With HISS, we obtain for TaNb3Ni2 [Amm2] ((100) biaxial strain, ε = -0.8%) a density of states within about 0.2 eV of the Fermi level of 0.599 states/eV per atom, an energy relative to the unstrained cell of 1.092 meV/atom and a mean in-plane stress, positive in tension of -1.444 GPa. With rev-vdW-DF2, we obtain for Cu3InSb2 [I4/mmm] a density of states within about 0.2 eV of the Fermi level of 0.394 states/eV per atom. With optB88-vdW, we obtain for Ta5Pt [C2/m] a density of states within about 0.2 eV of the Fermi level of 0.671 states/eV per atom. Calculations on MoAl [Pmma] with PBEsol yield a density of states within about 0.2 eV of the Fermi level of 0.575 states/eV per atom, a mean Fermi velocity of 5.364 10⁵ m/s, a Drude plasma energy (mean over directions) of 5.877 eV and a resistivity times mean free path, ρλ (mean over directions) of 8.855 10⁻¹⁶ Ω m². Calculations on LaYNi4In2 [P-6m2] with GAM yield a density of states within about 0.2 eV of the Fermi level of 0.774 states/eV per atom. With LDA+SOC, we obtain for tetrataenite (NiFe) a density of states within about 0.2 eV of the Fermi level of 0.734 states/eV per atom, a largest spin moment on one atom of 2.508 μB and a largest orbital moment on one atom, in size of 0.057 μB. As measured, Fe0.5Ni0.5 (alloy, Fm-3m) has an ordered moment of 2.6 μB (for Fe, neutron diffraction and magnetometry). With SCAN+rVV10, we obtain for BaAgAl2Si [Imm2] a density of states within about 0.2 eV of the Fermi level of 0.249 states/eV per atom. Calculations on Zn4Al [Cmmm] with GAM (remark: doubtful: it relaxed to a cell whose proportions differ from the given one's by over 8%) yield a density of states within about 0.2 eV of the Fermi level of 0.265 states/eV per atom. With WC, we obtain for SrCaN4 [C2] a density of states within about 0.2 eV of the Fermi level of 0.438 states/eV per atom. With HSE06, we obtain for CaAg2Ge2 [I4/mmm] (on the lattice of CaNi2Ge2) a density of states within about 0.2 eV of the Fermi level of 0.206 states/eV per atom. Calculations on Nb2PdSi2 [Immm] (-0.75% uniaxial strain along [100]) with PBEsol yield a density of states within about 0.2 eV of the Fermi level of 0.338 states/eV per atom, an energy relative to the unstrained cell of 0.627 meV/atom and a uniaxial stress, positive in tension of -1.731 GPa. With LDA, we obtain for HfSnS2Te2 [P3m1] a density of states within about 0.2 eV of the Fermi level of 0.229 states/eV per atom. Calculations on SrFeF6 [R-3] with r²SCAN+rVV10 (remark: doubtful: the average over energy may be far from the value at the Fermi level itself, and can even change the other way) yield a density of states within about 0.2 eV of the Fermi level of 0.628 states/eV per atom. With LDA, we obtain for MoCuAl4 [I4/mmm] (fixed TiCuAl4 cell) a density of states within about 0.2 eV of the Fermi level of 0.156 states/eV per atom. With PBEsol, we obtain for Heusler TiPd2In a density of states within about 0.2 eV of the Fermi level of 0.829 states/eV per atom, a mean Fermi velocity of 2.975 10⁵ m/s, a shear modulus (Hill average) of 30.92 GPa, a Young's modulus (Hill average) of 87.25 GPa, an elastic constant C11 of 173.4 GPa and an elastic constant C12 of 158.0 GPa. With HSE06, we obtain for ZrRh2Ga [I4/mmm] a density of states within about 0.2 eV of the Fermi level of 0.216 states/eV per atom, a mean Fermi velocity of 8.304 10⁵ m/s, a shear modulus (Hill average) of 80.57 GPa, a Young's modulus (Hill average) of 213.2 GPa, an elastic constant C11 of 265.5 GPa and an elastic constant C12 of 169.2 GPa. Calculations on Cu2ZnPbO4 [C2/m] with PBEsol yield a density of states within about 0.2 eV of the Fermi level of 0.409 states/eV per atom, a shear modulus (Hill average) of 31.06 GPa, a Young's modulus (Hill average) of 85.41 GPa, a Poisson's ratio (Hill average) of 0.375, a longitudinal speed of sound in a polycrystal of 4.636 km/s and a transverse speed of sound in a polycrystal of 2.072 km/s. With r²SCAN, we obtain for Fe2CoGe [P4/mmm] ((100) biaxial strain, ε = -0.5%) a density of states within about 0.2 eV of the Fermi level of 0.639 states/eV per atom, a mean Fermi velocity of 4.243 10⁵ m/s, a spin polarisation near the Fermi level of -46.39 %, a largest spin moment on one atom of 2.898 μB, an energy relative to the unstrained cell of 0.378 meV/atom and a mean in-plane stress, positive in tension of -0.917 GPa. Calculations on HfZr4 [Immm] ((010) biaxial strain, ε = +2%) with r²SCAN yield a density of states within about 0.2 eV of the Fermi level of 0.835 states/eV per atom, an energy relative to the unstrained cell of 11.38 meV/atom and a mean in-plane stress, positive in tension of 3.833 GPa. With LDA, we obtain for ZnAl2SnBi4 [I-42m] a density of states within about 0.2 eV of the Fermi level of 0.071 states/eV per atom. With HISS, we obtain for GdCuMnGe2 [I-4m2] (-3.6% biaxial strain in the (100) plane) a density of states within about 0.2 eV of the Fermi level of 0.267 states/eV per atom, a spin polarisation near the Fermi level of -49.11 %, a largest spin moment on one atom of 7.148 μB, an energy relative to the unstrained cell of 31.53 meV/atom and a mean in-plane stress, positive in tension of -8.253 GPa. Calculations on Ca2ZnCd3Ga2Al2 [C2] (+1.5% shear strain between [001] and [010]) with LDA yield a density of states within about 0.2 eV of the Fermi level of 0.343 states/eV per atom. With LDA, we obtain for CrRh2 [Immm] (remark: not the ground state; doubtful) a density of states within about 0.2 eV of the Fermi level of 1.282 states/eV per atom and a mean Fermi velocity of 3.281 10⁵ m/s. Calculations on Ti3Ru3BP2 [P-62m] with TM yield a density of states within about 0.2 eV of the Fermi level of 0.659 states/eV per atom. Calculations on BaFe2C2 [I4/mmm] with HSE06 yield a density of states within about 0.2 eV of the Fermi level of 0.215 states/eV per atom, a shear modulus (Hill average) of 79.81 GPa, a Young's modulus (Hill average) of 199.8 GPa, an elastic constant C11 of 391.1 GPa, an elastic constant C12 of 73.74 GPa and an elastic constant C13 of 43.63 GPa. Calculations on Au3InSnBi [R3] (sheared by +3.6% between the [11-20] and [1-100] axes) with HSE06 yield a density of states within about 0.2 eV of the Fermi level of 0.336 states/eV per atom, an energy relative to the unstrained cell of 0.520 meV/atom and a shear stress of 0.176 GPa. With LDA, we obtain for ScIr3Al2 [P4/mmm] a density of states within about 0.2 eV of the Fermi level of 0.248 states/eV per atom. With SCAN, we obtain for TiVMoPt [F-43m] a density of states within about 0.2 eV of the Fermi level of 1.002 states/eV per atom and a mean Fermi velocity of 2.573 10⁵ m/s. With WC, we obtain for Zr5Li [P4/mmm] a density of states within about 0.2 eV of the Fermi level of 1.177 states/eV per atom. With r²SCAN+SOC, we obtain for BeCdGe2Bi4 [I-4] a density of states within about 0.2 eV of the Fermi level of 0.121 states/eV per atom. Calculations on gamma-FeSi2 with SCAN yield a density of states within about 0.2 eV of the Fermi level of 0.846 states/eV per atom and a mean Fermi velocity of 4.257 10⁵ m/s. With LDA, we obtain for MgVSi [P4/nmm] (pressurized to 4 GPa) a density of states within about 0.2 eV of the Fermi level of 0.483 states/eV per atom.